formula & space group & case & theory & remark & result \\
\hline
gallium mononitride & - & manganese–vacancy complex (MnGa–VGa), charge -3, spin 2, about Cs symmetry, nucleus: N with 1 Mn at 1.83 Å and 2 Ga at 1.87 Å, 1.83 Å from the atom with the most spin & HSE & may be spin-contaminated & net p spin on the atom (in its PAW sphere) -0.205 electrons \\
gaseous TaCl5(AsH3) & - & name: (arsine)pentachlorotantalum & G0W0@ωB97X-D3(BJ)//ωB97X-D3(BJ) & not checked against measurements & binding energy of occupied level 7 (counted from the highest, with levels of like energy grouped) 14.0 eV; binding energy of occupied level 8 (counted from the highest, with levels of like energy grouped) 14.7 eV; binding energy of occupied level 9 (counted from the highest, with levels of like energy grouped) 14.8 eV; binding energy of occupied level 10 (counted from the highest, with levels of like energy grouped) 22.2 eV; binding energy of occupied level 11 (counted from the highest, with levels of like energy grouped) 24.6 eV; binding energy of occupied level 12 (counted from the highest, with levels of like energy grouped) 25.4 eV \\
magnesium monoxide & - & chromium atom occupying a magnesium lattice site (CrMg), net spin 3 μB at charge +1 and 4 μB at charge 0 & r²SCAN & this method missed its lab check & transition level above valence band (+1/0) 4.05 eV; transition level below conduction band (+1/0) 1.64 eV \\
zinc-blende GaAs & F-43m & C on As's site next to a vacancy of Ga, net spin 0 μB at charge 0 and 1 μB at charge -1, in a metastable form at charge -1 & r²SCAN & the same atoms are lower as another defect; the pair isn't bound at some charges & mass-weighted displacement ΔQ between the charge states (0/-1) 5.61 amu^½ Å; largest displacement of an atom between the charge states (0/-1) 0.61 Å \\
carbon & Fd$\bar{3}$m & magnesium–silicon complex (MgC–SiC), in its lowest form at each charge & DD-r2SCAN & - & lowest principal value of the elastic dipole (positive if it expands the crystal) (charge -1, Fermi level at the valence band top) 34.3 eV; middle principal value of the elastic dipole (positive if it expands the crystal) (charge -1, Fermi level at the valence band top) 54.9 eV; highest principal value of the elastic dipole (positive if it expands the crystal) (charge -1, Fermi level at the valence band top) 57.3 eV \\
a C dangling bond (backed by three Si) with added F near the interface of SiO2 on the polar faces of 4H-SiC (model 3) & - & 0.9 Å into the 4H-SiC from interface 2, the C face, (000-1), of 4H-SiC against SiO2 & HSE & one site in one model; the site was built around H, so may be tight; a lower structure may be missing; not checked against measurements & passivation reaction energy (negative if exothermic) exchanging atoms with F2 molecules (Fermi level at mid-gap of 4H-SiC) -2.63 eV; passivation reaction energy (negative if exothermic) from HF, releasing 1/2 H2 (Fermi level at mid-gap of 4H-SiC) 0.27 eV \\
interstitial hydrogen close to the interface between Si$_3$N$_4$ and GaN(1$\bar{1}$00) & - & 4.6 Å into the amorphous Si3N4 from interface 2, bonded to 1 N at charge +1, bonded to 1 Si at charge -1 & HSE & one site in one model; this method missed its lab check & effective correlation energy U (charge 0) -4.50 eV \\
zirconium(IV) silicate & I4$_1$/amd & aluminum–nitrogen complex (AlSi–NO), in its lowest form at each charge & HSE & the supercell may bias an open shell's anisotropy; not checked against measurements & lowest principal value of the elastic dipole (positive if it expands the crystal) (charge +3, Fermi level at the valence band top) 2.0 eV; middle principal value of the elastic dipole (positive if it expands the crystal) (charge +3, Fermi level at the valence band top) 10.9 eV; highest principal value of the elastic dipole (positive if it expands the crystal) (charge +3, Fermi level at the valence band top) 20.7 eV \\
reaction Rh(MeCp)(chd)* → Rh(chd)* + (MeCp)* on Rh(111) precovered with 10.2 H per nm² & - & 1.57 nm² cell, chd: 1,3-cyclohexadiene & harmonic transition-state theory on optB88-vdW//rev-vdW-DF2 & the same calculation in rev-vdW-DF2 missed its lab check on clean surfaces' barriers; the path may rise further; any barrier to entering the layer is left out; only an estimate, as no saddle converged; may be too fast, as any rise to the separated fragments isn't counted & log10 of the reaction probability per collision from the gas (300 °C, if the layer doesn't block it) 0.0 \\
the gas-phase abstraction Ru(cymene)(chd) + CH3 → Ru(cyclo[C(CH(CH2)(CH3))CHCHC(CH3)CHCH])(chd) + CH4 & - & chd: 1,3-cyclohexadiene, cymene: p-cymene & transition-state theory with Eckart tunneling on r2SCAN-D4//ωB97X-D3(BJ) & not checked against measurements & log10 of the rate constant in cm³ molecule⁻¹ s⁻¹ (100 °C, high-pressure limit) -17.7; log10 of the rate constant in cm³ molecule⁻¹ s⁻¹ (200 °C, high-pressure limit) -16.9; log10 of the rate constant in cm³ molecule⁻¹ s⁻¹ (300 °C, high-pressure limit) -16.3; log10 of the rate constant in cm³ molecule⁻¹ s⁻¹ (400 °C, high-pressure limit) -15.9 \\
surface reaction Ru(acac)2(CO)$_2$* -> Ru(acac)(CO)$_2$* + acac* on the (10$\bar{1}$5) surface of Ru precovered with 5.9 O per nm² & - & 1.69 nm² cell, acac: acetylacetonate & harmonic transition-state theory on optB88-vdW//rev-vdW-DF2 & the same calculation in rev-vdW-DF2 missed its lab check on clean surfaces' barriers; the layer rearranges into a higher form than its reference, and a lower one may exist; the search may have missed a lower arrangement of the layer; DFT didn't follow the whole path; may be too fast, as any rise to the separated fragments isn't counted & log10 of the forward rate constant in s⁻¹ (200 °C) 2.2; log10 of the forward rate constant in s⁻¹ (300 °C) 4.3; log10 of the forward rate constant in s⁻¹ (400 °C) 5.7; log10 of the reaction probability per collision from the gas (300 °C, if the layer doesn't block it) 0.0 \\
a-HfO$_2$ on monolayer WSe$_2$ & - & O atom (bonded to 2 Hf at 1.97 to 1.98 Å with an angle of 106°; 3.4 Å from the defect's centre; 1.9 Å into the amorphous HfO2 from the interface) at an O vacancy with added F (charge +1; 0.5 Å into the amorphous HfO2 from the interface) in a stack & r2SCAN ΔSCF on HSE06+D3(BJ) geometries & atoms' shifts narrowly missed their lab check; one small model of the interface; includes a wider rearrangement of the stack; atoms move off their sites & core-level O 1s binding-energy shift (relative to the same atom without the defect) -0.81 eV \\